{"compound": "tetragonal Fe2YMg2", "space_group": "I4/mmm", "method": "r²SCAN", "minimum optical phonon frequency ω_min at the Γ point (imaginary modes negative) [cm⁻¹]": 135.8}
{"compound": "Co2N", "space_group": "Pnnm", "system": "+5.4% shear strain between [001] and [100]", "method": "vdW-DF-C09", "remark": "without LO-TO splitting", "highest Γ-point phonon frequency [cm⁻¹]": 639}
{"compound": "cubic Ti3Ge", "space_group": "Pm-3m", "method": "GGA-PBEsol", "remark": "without LO-TO splitting", "highest Γ-point phonon frequency [cm⁻¹]": 245}
{"compound": "orthorhombic Pb2Hg2Te3Se", "space_group": "Fmm2", "method": "r²SCAN", "calculated band gap [eV]": 0.23}
{"compound": "orthorhombic In5P4As", "space_group": "Imm2", "method": "PBEsol+D3(BJ)", "remark": "doubtful: the gap is so narrow that the bands may be inverted", "hole effective mass (harmonic mean over directions) [mₑ]": 0.066}
{"compound": "cubic Rh4YCa", "space_group": "F-43m", "method": "r²SCAN", "formation energy from the elements [eV/atom]": -0.63}
{"compound": "orthorhombic Ni6TiHf", "space_group": "Cmmm", "method": "GGA-PBEsol", "minimum optical phonon frequency ω_min at the Γ point (imaginary modes negative) [cm⁻¹]": 102.3}
{"compound": "trigonal TaAl2C3", "space_group": "P-3m1", "system": "(10-10)-plane biaxial strain: +2%, cell clamped out of plane", "method": "WC", "density of states within about 0.2 eV of the Fermi energy [states/eV per atom]": 0.299}
{"compound": "monoclinic Pb2Na2S3", "space_group": "C2/m", "system": "uniaxial [001] strain of +0.75%", "method": "r²SCAN", "minimum optical phonon frequency ω_min at the Γ point (imaginary modes negative) [cm⁻¹]": 32.12, "relative permittivity ε_r (electronic contribution, averaged over directions)": 5.871, "n_∞ (orientational average)": 2.423}
{"compound": "Ga2Al3N5", "space_group": "R3m", "method": "GGA-PBEsol", "bulk modulus K [GPa]": 196}
{"compound": "cubic GaRu2Sc", "space_group": "Fm-3m", "method": "GGA-PBEsol", "density of states within about 0.2 eV of the Fermi energy [states/eV per atom]": 1.149, "mean magnitude of the group velocity on the Fermi surface [10⁵ m/s]": 3.347, "Drude plasma energy ħω_p averaged over directions [eV]": 5.428, "direction-averaged resistivity scaling figure of merit (ρ_0λ) [10⁻¹⁶ Ω m²]": 6.519}
{"compound": "monoclinic AlB3SbAs3", "space_group": "Pm", "method": "GGA-PBEsol", "atomic volume [Å3/atom]": 16.8}
{"compound": "monoclinic Li2KCsO2", "space_group": "Cm", "system": "lattice parameters set to CsKIn2O2 values", "method": "r²SCAN", "minimum optical phonon frequency ω_min at the Γ point (imaginary modes negative) [cm⁻¹]": 51.28}
{"compound": "monoclinic Ag4PtCu", "space_group": "C2/m", "method": "PET-MAD-S 1.6 (machine-learned potential)", "atomic volume [Å3/atom]": 16.1}
{"compound": "tetragonal NiCo4Sc5", "space_group": "P4/mmm", "system": "+2.4% strain along [100], no Poisson relaxation", "method": "GGA-PBEsol", "magnetization M [Bohr magnetons per atom]": 0.09}
{"compound": "trigonal Ga2AgAu2Y", "space_group": "P-3m1", "method": "HSE", "remark": "doubtful: it includes the strain energy of another functional's geometry", "formation energy from the elements [eV/atom]": -0.54}
{"compound": "cubic GaCa3N", "space_group": "Pm-3m", "method": "HSE", "bulk modulus K [GPa]": 53}
{"compound": "rhombohedral RhNaF6", "space_group": "R-3", "system": "-0.8% (0001) biaxial strain", "method": "GGA-PBEsol", "density of states within about 0.2 eV of the Fermi energy [states/eV per atom]": 0.913, "spin polarization ratio near the Fermi energy [%]": -100, "largest atomic spin magnetic moment [Bohr magnetons]": 1.032, "strain energy per atom [meV/atom]": -0.012, "avg. in-plane stress (+ = tension) [GPa]": -0.048}
{"compound": "trigonal IrCdRbCl6", "space_group": "P312", "method": "r²SCAN", "atomic volume [Å3/atom]": 29.9}
{"compound": "trigonal InNi2AgSb", "space_group": "P3m1", "method": "GGA-PBEsol", "C33 [GPa]": 186.4, "C44 [GPa]": 52.10, "Drude plasma energy ħω_p averaged over directions [eV]": 4.806, "basal-plane Drude plasma energy ħω_p [eV]": 5.405, "Drude plasma frequency for light polarized along c [eV]": 3.299, "direction-averaged resistivity scaling figure of merit (ρ_0λ) [10⁻¹⁶ Ω m²]": 14.20}
{"compound": "rhombohedral GaSbAs2", "space_group": "R-3m", "method": "HSE", "atomic volume [Å3/atom]": 21.4}
{"compound": "monoclinic Sc4PAsBi2", "space_group": "P2/m", "system": "under 1 GPa", "method": "HSEsol+SOC", "calculated band gap [eV]": 0.00}
{"compound": "tetragonal AlBAs2", "space_group": "P-4m2", "system": "-0.5% (001) biaxial strain", "method": "r²SCAN", "minimum optical phonon frequency ω_min at the Γ point (imaginary modes negative) [cm⁻¹]": 132.1, "orientation-averaged phonon thermal conductivity at 300 K [W m⁻¹ K⁻¹]": 89.22, "300 K lattice thermal conductivity (LTC) transverse to the c axis [W m⁻¹ K⁻¹]": 93.70, "c-axis phonon thermal conductivity κ_ph at T = 300 K [W m⁻¹ K⁻¹]": 80.28, "average κ_L at 300 K (isotopically pure) [W m⁻¹ K⁻¹]": 90.44}
{"compound": "monoclinic AlLaSeS", "space_group": "Pm", "system": "+1.6% (001) biaxial strain", "method": "DFT-LDA", "remark": "without LO-TO splitting", "highest Γ-point phonon frequency [cm⁻¹]": 319}